DFT results

crystal, functional, remark, result
InP/amorphous Nd0.6Ga0.4O0.91N0.39 interface, r2SCAN with hybrid band edges, a learned potential made the glass; this method failed its lab check; 4f levels left out, conduction band offset (Nd0.6Ga0.4O0.91N0.39 minus InP) 1.635 eV; valence band offset (barrier for holes from InP into Nd0.6Ga0.4O0.91N0.39) 0.602 eV
Cr3Si (111)/CaGa4O7 (100) contact, r2SCAN+rVV10 with HSE06 band edges, this method failed a lab check: a barrier's change between two metals on one substrate, n-type Schottky barrier 0.74 eV; p-type Schottky barrier 3.75 eV
Cd2SeTe (110) contacted by Nb2Se3, r2SCAN with HSE06 band edges, this method failed its lab check, n-type Schottky barrier 0.32 eV; p-type Schottky barrier 0.78 eV
Pd3Sn (111)/LaGaO3 (110) contact, r2SCAN+rVV10 with HSE06 band edges, this method failed a lab check: a barrier's change between two metals on one substrate, n-type Schottky barrier 2.77 eV; p-type Schottky barrier 2.73 eV
Si (110) contacted by Ta2C, r2SCAN with HSE06 band edges, this method failed its lab check, n-type Schottky barrier 0.36 eV; p-type Schottky barrier 0.76 eV
Cmcm BaPd(111) on Amm2 SrNb6O16(010), r2SCAN+rVV10 with HSE06 band edges, this method failed a lab check: a barrier's change between two metals on one substrate, n-type Schottky barrier 0.01 eV; p-type Schottky barrier 3.13 eV
Ti2AlC (0001)/AlGa3N4 (010) [wurtzite (11-20)] contact, r2SCAN+rVV10 with HSE06 band edges, this method failed a lab check: a barrier's change between two metals on one substrate, n-type Schottky barrier 1.04 eV; p-type Schottky barrier 2.69 eV
Al2O3 (0001) (corundum type) covered by Ga (010), r2SCAN+rVV10 with HSE06 band edges, -, n-type Schottky barrier 4.73 eV